Computed values

Calculations on an O atom (neighbours Ga at 1.88 Å (which has 4 O), Zn at 1.94 Å (4 O), Zn at 2.14 Å (4 O), Zn at 2.20 Å (4 O)) in amorphous indium gallium zinc oxide with an atomic ratio of In:Ga:Zn = 2:1:1 (defect-free, quenched sample 4, 1 eV broadening, energy scale calibrated to ZnO's measured peak) with r2SCAN with half a core hole (remark: not checked against measurements; a learned potential made the glass) yield an oxygen K-edge photoabsorption cross section at peak 1 of 5 of 1.14 Mb, an O K-edge XANES peak height (absolute cross section, 2nd of 5 peaks) of 1.03 Mb, a maximum cross-section of the 3rd of 5 peaks in the O K-edge absorption spectrum of 0.90 Mb, a σ<sub>abs</sub> at the 4th of 5 O K-edge maxima of 0.53 Mb and a σ<sub>abs</sub> at the 5th of 5 O K-edge maxima of 0.49 Mb.
With r2SCAN, we obtain for a H interstitial adjacent to O-site N in rutile tin dioxide [P4<sub>2</sub>/mnm] (charge 0) (remark: such values missed their lab check, which had only other elements) a Sn 3d ΔBE (initial state, defective minus perfect crystal, 3-atom average at 2.2 Å from the defect center) of -0.08 eV and an initial-state ΔBE(Sn 3d) vs. defect-free crystal (single atom at r = 3.1 Å from defect center) of 0.05 eV.
With DD-r2SCAN, we obtain for Si-site Sn adjacent to Si-site Mg in alpha-quartz silica [P3<sub>2</sub>21] (net spin 1 μB at charge -1 and 0 μB at charge -2, in a metastable form at charge -2) (remark: one vibration describes it poorly; such values missed their lab check) a S (q = -1, from the q = -2 geometry) of 74, a 1D effective phonon energy ħΩ, charge -1, -1/-2 CCD of 16 meV, a S (q = -2, from the q = -1 geometry) of 120, a 1D effective phonon energy ħΩ, charge -2, -1/-2 CCD of 12 meV, an emission linewidth at 0 K for electron capture by the -1 charge state of 0.55 eV and a luminescence band width at 0 K for capture of a hole by the defect with charge -2 of 0.51 eV.
With TASK on r2SCAN geometries, we obtain for 4H-SiC (P63mc) with In on 2.08% of the Si sites (1.0×10²¹ cm⁻³) (periodic array of neutral dopants, site beside 4 C (hexagonal), at the undoped r2SCAN lattice, site symmetry 3m, no spin-orbit coupling) (remark: not checked against measurements; another form is close in energy, and other methods may prefer it) a change in energy on doping of the lowest level arising from the conduction band edge splitting of 0.025 eV, a spectral weight of the lowest level of the split conduction band edge of 29 %, an energy of the second-lowest split conduction-band-edge level in the doped crystal relative to the undoped edge of 0.074 eV and a spectral weight of the second-lowest level formed by splitting of the conduction band edge E<sub>c</sub> of 60 %.
Calculations on adsorbed atomic S on the (111) surface of Pt [Fm-3m] (unreconstructed, with the A step (close-packed, with a square microfacet), on the vicinal (557) surface with terraces 13.6 Å wide, one S per 8.3 Å of step, with S at the step, in an fcc hollow, bonded to 1 Pt of the step's edge and 2 Pt of the terrace) with PBEsol (remark: not checked against measurements) yield a relative energy ΔE with respect to the most favorable terrace site of -0.03 eV.
Calculations on Si-substituted Pca2₁ HfO<sub>2</sub>, 6.25% of cation sites ((111) film at -2% biaxial strain, one quasi-random Hf30Si2O64 cell, uniform polarization reversal through the tetragonal structure) with r2SCAN (remark: not checked against measurements; the tetragonal structure is distorted) yield a polarization switching barrier of 9.4 meV per formula unit, an E<sub>reversed</sub> − E<sub>initial</sub> (dopants fixed in place) of 0.3 meV per formula unit and a P<sub>sp</sub> (half the switching charge along c) of 38.3 μC/cm².
Calculations on an In atom (neighbours O at 2.14, 2.21, 2.24, 2.26 and 2.26 Å; nearest metal Zn at 2.95 Å; 4.81 Å from the defect) at an O vacancy holding one H (charge 0; as H on metal; the missing O was bonded to 3 In and 1 Ga; nearest metals Ga at 1.8 Å, In at 2.4 Å, In at 2.5 Å, In at 2.6 Å and Ga at 3.4 Å) in amorphous indium gallium zinc oxide with an atomic ratio of In:Ga:Zn = 2:1:2 with r2SCAN (remark: a learned potential made the glass; it may ionize in a larger cell; this form is never the stable one in HSE06) yield a s-projected atomic spin population (PAW sphere) of 0.002 electrons, a p-orbital spin population in the atom's PAW sphere of 0.001 electrons and a d-projected spin population within the atomic PAW sphere of 0.000 electrons.
Calculations on the gas-phase dissociative ionization e⁻ + InH3(SMe2) → InH2(SMe2) + H⁺ + 2 e⁻ with PBE0-D3(BJ)//ωB97X-D3(BJ) (remark: not checked against measurements) yield a thermodynamic energy threshold E<sub>thr</sub> at 0 K of 16.64 eV.
With RPBE-D3//r2SCAN+rVV10, we obtain for F<sub>2</sub>/Si(100)-(2×1) with NH<sub>2</sub> and H on opposite ends of each dimer and every NH<sub>2</sub> on the same side of the row (coverage 0.85 per nm², reacted: split into 2 × F (on Si), 1 F-F bond opened) (remark: not checked against measurements) an adsorption energy of the reacted state relative to the gas-phase molecule (negative if exothermic) of -7.54 eV.
With transition-state theory on r2SCAN+rVV10, we obtain for the reaction [C2H3O2]* + Ru(C6H6)(chd) → [C2H3O2]Ru(C6H6)* + chd (Ru(C6H6)(chd) = (benzene)(1,3-cyclohexadiene)ruthenium) at a full inhibitor layer of acetic acid (bound by AcOH → C2H3O2* + ½ H2; 7.6 per nm²) on pristine Ru(0001) (1.57 nm² cell, gas at 10 Pa) (remark: not checked against measurements; from a constrained structure, not a true saddle; the true top may be higher; with estimated vibrations) a base-10 logarithm of the per-site net rate in s⁻¹ at 150 °C, assuming no competing reactions of -33.0, a base-10 logarithm of the per-site net rate in s⁻¹ at 250 °C, assuming no competing reactions of -26.5 and a base-10 logarithm of the per-site net rate in s⁻¹ at 350 °C, assuming no competing reactions of -22.2.
With r2SCAN+rVV10, we obtain for germanium (111), monolayer hydrogen-terminated (one H per top Ge atom), after 0.8 H per nm² are replaced by iodine (1.25 nm² cell) (remark: this method missed its lab check on level shifts) a shift of the vacuum level from the unmodified surface, relative to the potential deep in the slab of 0.27 eV.
Calculations on the aqueous GeH<sub>3</sub>-SnH<sub>3</sub> + HF<sub>2</sub>⁻ reaction (Ge–Sn cleavage, GeSn cluster model) (3 further explicit waters, etchant at 1 mol/L, direct path with no adduct) with r2SCAN-D4/SMD//B3LYP-D4 (remark: this method missed its lab check; the change with temperature is unreliable) yield a log10 of the reaction rate per bond in 1/s from the Eyring equation at 80 °C with 1 M etchant of -5.7.
Calculations on an O atom (bonded to 4 In; 3.42 Å from the defect) at an O vacancy holding two H (charge +2; as one H on metal and a hydroxyl; the missing O was bonded to 2 In and 2 Zn; nearest metals In at 1.9 Å, In at 2.1 Å, Zn at 2.4 Å, Zn at 3.1 Å and Ga at 3.6 Å) in amorphous InGaZnO4 of low density (5.53 g/cm³) with LAK on r2SCAN geometries (remark: such values missed their lab check; a learned potential made the glass) yield a ¹⁷O quadrupole coupling constant (C_Q) of 1.68 MHz.
With scalar-relativistic PBE0, we obtain for the isolated neutral K–I diatomic system (lowest electronic state found, relative to the separate atoms) (remark: not checked against measurements) an interatomic potential at 0.6 Å of 1024.2 eV, an interatomic potential at 0.7 Å of 616.0 eV, an interatomic potential at 0.8 Å of 396.4 eV, an interatomic potential at 0.9 Å of 266.3 eV, an interatomic potential at 1 Å of 184.2 eV and an interatomic potential at 1.1 Å of 128.6 eV.
With transition-state theory on HSE06-D3(BJ)//r2SCAN+rVV10, we obtain for the reaction HfCl4 → HfCl3* + Cl* on bare a-Al<sub>2</sub>O<sub>3</sub> (1.11 nm² cell, gas at 10 Pa) (remark: r2SCAN+rVV10 missed its lab check on sticking probabilities; one patch of a glass that a learned potential made; the product can fall back, so it assumes a further step that takes 1 s) a base-10 logarithm of the per-site net rate in s⁻¹ at 150 °C, assuming no competing reactions of 2.3, a base-10 logarithm of the per-site net rate in s⁻¹ at 250 °C, assuming no competing reactions of 1.9, a base-10 logarithm of the per-site net rate in s⁻¹ at 350 °C, assuming no competing reactions of 1.6 and a base-10 logarithm of the per-site net rate in s⁻¹ at 450 °C, assuming no competing reactions of 1.4.
Calculations on the reaction As (second layer) + Si (top layer) → As (top layer) + Si (second layer) (direct exchange between the top two layers; the two bonded atoms swap places directly, with no adatom or vacancy to help) on clean strained Si(001)-(2×1), ε<sub>∥</sub> = −1.5% (2.29 nm² cell) with HSE06-D3(BJ)//r2SCAN+rVV10 (remark: not checked against measurements; its electronic state is in doubt) yield an energy change of the reaction of -0.98 eV.
Calculations on Ge-site Se in GeSi<sub>3</sub> [P-4m2] (an ordered alloy) with G₀W₀@r2SCAN + r2SCAN relaxation energies (remark: not converged with the cell's size; not checked against measurements) yield a (+2/+1) defect level above the top of the valence band of 0.42 eV.
With HSE06 (partly with r2SCAN force constants) + T-matrix and Boltzmann transport, we obtain for O-site Cl in beta-gallium oxide (threefold (two octahedral Ga neighbors) O site, charge +1, no free-carrier scattering, 1e20 defects/cm³, axes b < c < a) (remark: the same calculation in r2SCAN missed its lab check on dopants that give free carriers; the defect's scattering is probably a little low) a lattice thermal conductivity along the a axis at room temperature of 11.4 W/m·K, a lattice thermal conductivity along the b axis at room temperature of 17.5 W/m·K and a lattice contribution to the thermal conductivity normal to both the a and b axes at room temperature of 15.2 W/m·K.
With ωB97M-V/SMD//B3LYP-D4, we obtain for the aqueous cleavage of the Si-F bond of Si(OSiH3)2(OH)-F (a cluster model of fluorinated SiO2) by water (3 further explicit waters, in pure water, associative path) (remark: this method missed its lab check) an electronic energy of the post-reaction complex with respect to the separated reactants of -18.0 kJ mol⁻¹.
With PBEsol, we obtain for wurtzite AlN with Mg on 8.33% of the cation sites and Ge on 8.33% of the cation sites (stress-free, one quasi-random Al40Mg4Ge4N48 cell) an open-circuit LA velocity along c, v<sub>L</sub>^D of 10.16 km s⁻¹.
Calculations on the gas-phase dissociation Zn(OH)(Me-amd)⁻ → Zn(OH) + Me-amd⁻ (Me-amd: N,N'-dimethylacetamidinato) with ωB97M-V//ωB97X-D3(BJ) (remark: not checked against measurements; the ion is at best metastable; a dipole-bound anion wouldn't show in this basis) yield an energy of dissociation at 0 K of 1.67 eV.
With DD-RSH-CAM, we obtain for P on Mo's site in 2H-MoTe2 [P63/mmc] (remark: this method missed its lab check on levels) a zero-phonon line energy E<sub>ZPL</sub> for capture of a hole by the defect with charge -1 of 0.63 eV, a lattice reorganization energy λ (h⁺ capture, initial q = -1) of 0.08 eV, an E<sub>em</sub> (radiative h⁺ capture, initial charge -1) of 0.55 eV and a luminescence band width at room temperature for capture of a hole by the defect with charge -1 of 0.15 eV.
With rev-vdW-DF2 on r2SCAN+rVV10 geometries, we obtain for one Mg atom on free-standing graphene with a six-atom hole (one ring) whose 6 rim atoms are replaced by N (remark: the same calculation in r2SCAN+rVV10 missed its lab check) a binding strength at the deepest site, measured from the isolated atom (positive if bound) of 4.00 eV and a most favourable site energy, adatom on the perfect sheet taken as zero of -3.84 eV.
With r2SCAN+rVV10, we obtain for wurtzite AlN doped with 8.33% B on the cation sites, with the dopants aligned in continuous columns along the c axis (stress-free, Al44B4N48 cell, uniform polarization reversal through the layered hexagonal structure) a P<sub>sp</sub> (half the switching charge along c) of 138.5 μC/cm², a mean anion travel with respect to the cation sublattice of 1.157 Å and an effective charge per anion over the polarization reversal path of -2.97 e.
With PBEsol + Boltzmann transport, we obtain for I4/mmm Pt2Si(112) under a thin melt-quenched SiO2 layer (layer of 40 atoms per nm², mean of 2 samples, 137 Å² surface cell) (remark: the same calculation in r2SCAN missed its lab check on pure metals; a learned potential made the layer) a fraction of drift momentum lost in surface scattering, 1 - p (0 if specular) of 0.884, a direction-averaged (ρ − ρ<sub>bulk</sub>)·d per surface of a thick film of 26.70 μΩ cm nm, a (ρ − ρ<sub>bulk</sub>)·d per surface of a thick film, current parallel to [11-1] of 23.53 μΩ cm nm and a (ρ − ρ<sub>bulk</sub>)·d per surface of a thick film, current parallel to [1-10] of 29.82 μΩ cm nm.
With unimolecular rate theory on CCSD(T)//PBE0-D3(BJ), we obtain for gaseous SiF2(CH3)2 (10 Pa in 100 Pa of N2) (remark: the same calculation in ωB97M-V missed its lab check on main-group rates; faster routes may be missing) a log10 of an upper bound on the total one-step unimolecular decomposition rate in s⁻¹ at 100 °C of -38.2, a log10 of an upper bound on the total one-step unimolecular decomposition rate in s⁻¹ at 200 °C of -26.2, a log10 of an upper bound on the total one-step unimolecular decomposition rate in s⁻¹ at 300 °C of -18.4, a log10 of an upper bound on the total one-step unimolecular decomposition rate in s⁻¹ at 400 °C of -12.9 and a temperature giving an upper bound of 0.01 s⁻¹ on the total first-order rate constant for one-step unimolecular decomposition of 760 °C.
Calculations on HfCl4 adsorbed on wz-CoO(0001) with 5.7 bridging OH nm⁻², as a model of the native oxide on cobalt (1.40 nm² cell) with transition-state theory on HSE06-D3(BJ)//r2SCAN+rVV10 (remark: not checked against measurements; includes a rearrangement of the surface) yield an Arrhenius desorption activation energy of the intact molecule at 250 °C of 3.19 eV, a lg(k<sub>des</sub>/s⁻¹), molecular desorption, T = 150 °C of -20.9, a lg(k<sub>des</sub>/s⁻¹), molecular desorption, T = 250 °C of -13.6, a lg(k<sub>des</sub>/s⁻¹), molecular desorption, T = 350 °C of -8.7 and a lg(k<sub>des</sub>/s⁻¹), molecular desorption, T = 450 °C of -5.2.
Calculations on Mn adatom on free-standing O-doped 1H-WS<sub>2</sub> monolayer (one upper-face S replaced by O) (at the transition state for passing through) with r2SCAN+rVV10 yield a height above the mid-plane of the sheet of -0.04 Å, a q<sub>Bader</sub>(Mn) of 0.73 e, an atomic moment of manganese by Hirshfeld analysis of 2.27 Bohr magnetons, a net magnetic moment (spin) of 3 Bohr magnetons, a shortest Mn–O interatomic distance of 2.13 Å and a shortest Mn–W interatomic distance of 2.23 Å.
With DD-PBE0 on HSE06 geometries, we obtain for a Ti interstitial in wurtzite gallium nitride (charge +3, spin 1/2, about Cs symmetry, nucleus: Ga with 4 N at 1.94 to 2.00 Å, 3.64 Å from the atom with the most spin, mean of 2 alike) a ⁶⁹Ga quadrupolar coupling constant C<sub>Q</sub> of 14.8 MHz and a N↑ − N↓ in the atom's Voronoi cell of 0.002 electrons.
Calculations on an O atom (bonded to 4 In; 3.23 Å from the defect) at interstitial H (charge +1; as a hydroxyl; nearest metals In at 2.5 Å, In at 2.7 Å, Zn at 2.8 Å, In at 2.9 Å and In at 3.0 Å) in amorphous indium gallium zinc oxide with an atomic ratio of In:Ga:Zn = 5:1:3 with r2SCAN (remark: such values missed their lab check; a learned potential made the glass) yield a ¹⁷O quadrupole coupling constant (C_Q) of -1.05 MHz and an asymmetry parameter of the nuclear quadrupole interaction of 0.75.
With r2SCAN-D4//ωB97X-D3(BJ), we obtain for the appearance of Cl⁺ from gaseous CoCl(CO)<sub>2</sub> under electron impact (co-products: Co(CO)<sub>2</sub> + 2 e⁻) (remark: not checked against measurements; the double hybrid and the other functionals disagree) a thermodynamic energy threshold E<sub>thr</sub> at 0 K of 16.92 eV.
Calculations on gaseous tBu-amd⁻ (singlet, anion of: the neutral radical of the N,N'-di-tert-butylacetamidinato ligand) with ωB97X-D3(BJ) yield a ZPE of 8.077 eV.